| Crystal | Space group | System | Theory | Remark | Result |
|---|---|---|---|---|---|
| zircon-type thulium phosphate (1 1 0) | - | terminated by 2 O over TmP, from the bulk band edges | HSE06 | 4f levels left out | EA 1.05 eV |
| Ti3Te3Se | C2/m | random alloy | r2SCAN+rVV10 | - | ΔE_mix 16.5 meV/atom; alloy interaction parameter 0.154 eV per shared site; net magnetic spin moment μ_spin 0.15 Bohr magnetons per atom; density ρ 6.12 g cm⁻³; relative volume deviation from Vegard's law 0.5 % |